| crystal | space group | theory | ΔHf [eV atom⁻¹] |
|---|---|---|---|
| iron zinc gallium germanide (FeZnGaGe) | P2_1/c | r²SCAN | 0.02 |
| Sm4EuNi3C | P21/m | r²SCAN | -0.22 |
| InTaO2 | P-1 | r²SCAN | -2.06 |
| gallium germanide (Ga2Ge7) | P31m | r²SCAN | 0.07 |